Computed values

Ta2MnIn [P4/mmm] was studied in GGA-PBEsol (remark: doubtful), where its average Fermi velocity equals 3.663 10⁵ m/s.

ordered Sc2S0.5Se2.5 [C2/m] was studied in PET-OMAD-S (machine-learned potential), where its atomic volume equals 22.7 Å^3/atom.

Within HSE12s+SOC, Hg2Zn5Se7 [I-4m2] is found to have an atomic volume of 24.7 Å^3/atom.

Within r²SCAN+D3(BJ), ScSeCl [Pmmn] (keeping the ScSCl lattice) is found to have a bulk modulus B of 49 GPa.